compound; symmetry; case; functional; remark; result
tetragonal Ru2Al3; I4/mmm; vacancy-mediated Sc diffusion, on the Ru sublattice, in a pair with one Ru vacancy; r²SCAN; "this method missed its lab check; a structure wasn't relaxed in its final electronic state; an upper bound"; diffusion activation energy at constant vacancy concentration 2.70 eV
clean copper (110) surface; -; ordered monolayer of the phosphonic acid C8H19O3P (R-PO(OH)2 → RPO3H* + ½ H2, R = octyl), 3.19 molecules per square nanometre, with 2 in the computational cell; optB88-vdW on rev-vdW-DF2 geometries; "not checked against measurements; a thicker slab binds a little more weakly"; grafting energy per molecule from the vapour onto the ungrafted surface (favourable when negative) -2.68 eV
amorphous Ga-Zn oxide (Ga:Zn = 2:1); -; "Ga atom (bonded to 4 O; 3.10 Å from the defect) at interstitial H (charge -1; as H on metal; nearest metals Zn at 1.7 Å, Zn at 1.7 Å, Ga at 2.5 Å, Ga at 3.1 Å and Ga at 3.3 Å)"; LAK on r²SCAN geometries; "such values missed their lab check; a learned potential made the glass; usually not the lowest form at this charge; includes a lasting rearrangement of the glass"; nuclear quadrupole coupling constant C_Q of ⁷¹Ga -17.1 MHz
cubic metallic rhodium (Rh); Fm-3m; vacancy-mediated Sc diffusion, on the Rh sublattice, in a pair with one Rh vacancy; PBEsol on r²SCAN geometries; not checked against measurements; "migration barrier in all three dimensions 1.98 eV; E_saddle,max (solute hops) − E_min (solute–vacancy pair) 0.68 eV; binding energy of the solute–vacancy pair (positive values mean binding) 0.16 eV"
(0001) face of wurtzite-structure ZnO after hydroxylation, carrying 5.6 OH bridges per nm²; -; "surface Zn atom (bonded to 3 O, and to O of the adsorbate; 1.2 Å below the adsorbate-free surface's top heavy atom; one of 2 alike) beside intact adsorbed HCOOH, θ = 0.92 nm⁻²"; HSE06 ΔSCF on r²SCAN+rVV10 geometries; "the slab has an unscreened polarization field; the slab's own field lowers the top's lines by roughly 0.2 eV against the substrate's; its calibration, in a metal, may not carry over; at best metastable, as a reacted form is lower; a bond of the surface opens"; Zn 2p3/2 binding energy (referenced to the vacuum level of the adsorbate-free surface, calibrated to one measured line) 1024.33 eV
CH3 on C6H6-precovered Mo(110) (1.7 C6H6/nm²); -; supercell area of 1.75 nm²; r²SCAN+rVV10//rev-vdW-DF2; "the same calculation in rev-vdW-DF2 missed its lab check on clean surfaces; the clean surface's cell may differ in width"; E_ads − E_ads(clean surface), positive if weaker 0.08 eV
[MoO(OH)3(H2O)](aq) + C2H2O4(aq) = [MoO(C2O4)(OH)(H2O)2](aq) + H2O; -; ligand, in any protonation state: oxalate; ωB97M-V/C-PCM//B3LYP-D4 with no outer waters; not checked against measurements, and ωB97M-V/SMD's mean absolute error on binding constants is 9.3 log units; log K at 25 °C 7.9
β-Si3N4(10-10) with 4.5 NH2/nm² and 4.5 NH/nm²; -; band of the bend of NH bonded to two Si (one mode per cell) at the reacting site after the step N-H* + SiMe3(NMe2) → N-SiMe3* + HNMe2, 1.3 nm² surface cell; r²SCAN+rVV10; "such values missed their lab check in r2SCAN+rVV10; the product may have lower forms"; harmonic frequency ω 1284 cm⁻¹
baddeleyite (zirconium oxide); -; Ni atom occupying a Zr lattice site, total magnetic moment 2 μB for q = +2 and 1 μB for q = +1, metastable configuration at q = +1; HSE06; "the same atoms are lower as another defect; the host also self-traps holes; such energies were too low in their lab check"; vertical optical ionization energy, hole to the valence band, initial charge state +2 1.45 eV
orthorhombic titanium monosilicide (TiSi); Pnma; vacancy-mediated W diffusion, substituting for Ti, with an Ti vacancy partner, cell setting b < c < a; RPBE on r²SCAN geometries; the same calculation in r2SCAN missed its lab check; diffusion activation energy at constant vacancy concentration 3.53 eV
hexagonal vanadium(III) nitride (VN); P-6m2; vacancy-mediated In diffusion, substituting for V, as a complex with a vacant V site; RPBE on r²SCAN geometries; "not checked against measurements; a structure wasn't relaxed in its final electronic state"; binding energy of the solute–vacancy pair (positive values mean binding) 0.69 eV
first intermediate in the aqueous cleavage of the Si-Si bond of Si(SiH3)3-SiH3 (a cluster model of silicon) by water (helped by NH3); -; "3 further explicit waters, etchant at 1 mol/L, associative path; at this point: adduct"; ωB97M-V/SMD//B3LYP-D4; -; "WBI of the Si–Si bond to the leaving group 0.96; net atomic charge of the silicon centre from intrinsic atomic orbitals 0.23 e; IAO charge q(Si) of the leaving atom 0.36 e; Wiberg bond index (WBI) for the new Si-O bond 0.36"
a-GaZnO (Ga:Zn = 5:1); -; "O atom (bonded to 2 Ga and 1 Zn; 3.67 Å from the defect) at interstitial H (charge -1; as H on metal; nearest metals Ga at 1.6 Å, Ga at 2.3 Å, Ga at 2.8 Å, Ga at 2.9 Å and Zn at 3.0 Å)"; r²SCAN; "such values missed their lab check; a learned potential made the glass; usually not the lowest form at this charge"; "electric quadrupole coupling constant C_Q of the O-17 nucleus 5.15 MHz; asymmetry parameter η of the electric field gradient tensor 0.86"
elementary step Al(CH3)3* → Al(CH3)2* + CH3* over Al/Cu-terminated CuAl2(101) (θ phase); -; -; RPBE//rev-vdW-DF2; it probably has a faster way to split; "reaction barrier measured from the adsorbed reactant 0.01 eV; E_TS relative to the gas-phase reactant -0.02 eV"
In2O3 in the amorphous state; -; "In atom (bonded to 5 O and 1 H; to 5 O without the defect; 2.18 Å from the defect) at an O vacancy with one H 2.5 Å away (charge -1; as H on metal; the missing O was bonded to 3 In; the metals nearest to the vacant site are In at 1.7 Å, In at 2.0 Å, In at 2.5 Å, In at 3.3 Å and In at 4.0 Å)"; r²SCAN; "such values missed their lab check, which had only other elements; a learned potential made the glass; it may ionize in a larger cell; metals trap two of the electrons, and in HSE06 such forms are almost never as stable as charge +1"; "C_Q (e²qQ/h) of ¹¹⁵In -130 MHz; asymmetry parameter η of the electric field gradient tensor 0.72"
Si0.5Ge0.5(100)-p(2×2) (clean, asymmetric-dimer model); -; "surface Si atom (bonded to 2 Si and Ge, and to N of the adsorbate; 0.6 Å below the adsorbate-free surface's top heavy atom) beside intact adsorbed HNMe2, θ = 0.82 nm⁻²"; HSE06 ΔSCF on r²SCAN+rVV10 geometries; one random arrangement of the alloy; "Si 2p3/2 binding energy (referenced to the vacuum level of the adsorbate-free surface, calibrated to one measured line) 104.83 eV; E_B(Si 2p3/2) − E_B(substrate Si 2p3/2) 0.60 eV"